Calculated properties

Crystal  Case  Theory  Broken-symmetry doublet–quartet energy difference, E(BS doublet) − E(quartet) [kJ mol⁻¹]
gaseous Mo(acac)3  acac: acetylacetonato  PBE0-D3(BJ)  57.9
gaseous CoCl2(AsH3)  -  r2SCAN-D4//PBE0-D3(BJ)  40.7